## HfTiPd6 (P4/mmm)
DFT-r2SCAN results
size of the Ti NMR quadrupolar coupling CQ: 7.74 MHz
frequency of the uppermost Ti NQR line: 1.66 MHz

## NaVOF4 (P2_1/c)
DFT-r2SCAN results
size of the V NMR quadrupolar coupling CQ: 1.53 MHz
frequency of the uppermost V NQR line: 0.294 MHz
O-site Vzz: -1.07 ×10²¹ V/m²
ηQ(O): 0.77
size of the O NMR quadrupolar coupling CQ: 0.662 MHz
frequency of the uppermost O NQR line: 0.182 MHz

## MnH2Te2 (C2/m)
r2SCAN+rVV10 results
size of the H NMR quadrupolar coupling CQ: 0.223 MHz
frequency of the uppermost H NQR line: 0.167 MHz
Te-site Vzz: -12.0 ×10²¹ V/m²
ηQ(Te): 0.08

## Hf4NiCuSb2 (Pm)
DFT-r2SCAN results
size of the Cu NMR quadrupolar coupling CQ: 20.0 MHz
frequency of the uppermost Cu NQR line: 10.1 MHz

## NbRuRhGa (I-4m2)
DFT-r2SCAN results
size of the Ru NMR quadrupolar coupling CQ: 30.0 MHz
frequency of the uppermost Ru NQR line: 9.00 MHz
Rh-site Vzz: 2.11 ×10²¹ V/m²
ηQ(Rh): 0.00
Ga-site Vzz: 1.10 ×10²¹ V/m²
ηQ(Ga): 0.00

## Ta2NbRh (P4_2/mmc)
DFT-r2SCAN results
size of the Nb NMR quadrupolar coupling CQ: 85.6 MHz
frequency of the uppermost Nb NQR line: 14.3 MHz
Rh-site Vzz: 1.70 ×10²¹ V/m²
ηQ(Rh): 0.40

## Ta5Nb2Co6 (R-3m)
DFT-r2SCAN results
size of the Co NMR quadrupolar coupling CQ: 17.8 MHz
frequency of the uppermost Co NQR line: 3.77 MHz

## Zr2CoBi (P2_1/m)
DFT-r2SCAN results
size of the Bi NMR quadrupolar coupling CQ: 78.5 MHz
frequency of the uppermost Bi NQR line: 12.4 MHz

## Sr2ZrIrO6 (I4/m)
DFT-r2SCAN results
size of the Zr NMR quadrupolar coupling CQ: 0.681 MHz
frequency of the uppermost Zr NQR line: 0.204 MHz

## C32H20Cl4Cu2N2O8 (C2/m)
r2SCAN+rVV10 results
size of the Cu NMR quadrupolar coupling CQ: 95.1 MHz
frequency of the uppermost Cu NQR line: 47.6 MHz

## SrRu4B4 (P4_2/n)
DFT-r2SCAN results
size of the Ru NMR quadrupolar coupling CQ: 106 MHz
frequency of the uppermost Ru NQR line: 30.8 MHz
B-site Vzz: 1.36 ×10²¹ V/m²
ηQ(B): 0.43
size of the B NMR quadrupolar coupling CQ: 1.34 MHz
frequency of the uppermost B NQR line: 0.690 MHz

## Ba3Bi2ThO9 (P-3m1)
DFT-r2SCAN results
size of the Th NMR quadrupolar coupling CQ: 504 MHz
frequency of the uppermost Th NQR line: 151 MHz

## EuZnH4 (Pnma)
DFT-r2SCAN results
size of the Zn NMR quadrupolar coupling CQ: 9.33 MHz
frequency of the uppermost Zn NQR line: 2.78 MHz

## BaAlF5 (P212121)
DFT-r2SCAN results
size of the Al NMR quadrupolar coupling CQ: 5.17 MHz
frequency of the uppermost Al NQR line: 1.54 MHz

## Sr2Ni3CuSb4 (P-4m2)
DFT-r2SCAN results
size of the Cu NMR quadrupolar coupling CQ: 1.30 MHz
frequency of the uppermost Cu NQR line: 0.648 MHz

## K3MnRe2O9 (P-3m1)
r2SCAN+U results
size of the Re NMR quadrupolar coupling CQ: 19.4 MHz
frequency of the uppermost Re NQR line: 5.82 MHz

## RbNa2B6O10Cl (P2_12_12_1)
DFT-r2SCAN results
size of the Cl NMR quadrupolar coupling CQ: 2.28 MHz
frequency of the uppermost Cl NQR line: 1.23 MHz

## BaMg4In2 (P42/mnm)
DFT-r2SCAN results
size of the Mg NMR quadrupolar coupling CQ: 3.39 MHz
frequency of the uppermost Mg NQR line: 0.988 MHz
In-site Vzz: 5.69 ×10²¹ V/m²
ηQ(In): 0.39
size of the In NMR quadrupolar coupling CQ: 106 MHz
frequency of the uppermost In NQR line: 17.5 MHz

## HfCu2Au8 (C2/m)
DFT-r2SCAN results
size of the Cu NMR quadrupolar coupling CQ: 1.69 MHz
frequency of the uppermost Cu NQR line: 0.933 MHz

## Ta4CoAl (P4/mcc)
DFT-r2SCAN results
size of the Co NMR quadrupolar coupling CQ: 29.9 MHz
frequency of the uppermost Co NQR line: 6.40 MHz
Al-site Vzz: 0.71 ×10²¹ V/m²
ηQ(Al): 0.00
size of the Al NMR quadrupolar coupling CQ: 2.53 MHz
frequency of the uppermost Al NQR line: 0.759 MHz

## Fr2TlCuF6 (Fm-3m)
DFT-r2SCAN results
size of the Cu NMR quadrupolar coupling CQ: 0.072 MHz
frequency of the uppermost Cu NQR line: 0.036 MHz
F-site Vzz: 13.2 ×10²¹ V/m²
ηQ(F): 0.00

## Sr2Co2Si2C (C2/m)
DFT-r2SCAN results
size of the Co NMR quadrupolar coupling CQ: 30.4 MHz
frequency of the uppermost Co NQR line: 6.10 MHz
Si-site Vzz: 3.55 ×10²¹ V/m²
ηQ(Si): 0.75
C-site Vzz: -3.82 ×10²¹ V/m²
ηQ(C): 0.04

## Hf2Ni2Rh4B (I4/mmm)
DFT-r2SCAN results
size of the Ni NMR quadrupolar coupling CQ: 3.02 MHz
frequency of the uppermost Ni NQR line: 1.51 MHz
Rh-site Vzz: -4.94 ×10²¹ V/m²
ηQ(Rh): 0.61
B-site Vzz: 0.21 ×10²¹ V/m²
ηQ(B): 0.00

## CaMg14MnO16 (P4/mmm)
r2SCAN+U results
size of the Mn NMR quadrupolar coupling CQ: 6.17 MHz
frequency of the uppermost Mn NQR line: 1.85 MHz